DFT results

compound & space group & functional & volume [Å³ per atom] \\
\hline
Hg3Zn3S5Se & P3m1 & DFT-PBEsol & 22.7 \\
HfZr$_{2}$NbO$_{8}$ & Pmm2, #25 & PET-OMat-S (machine-learned potential) & 11.3 \\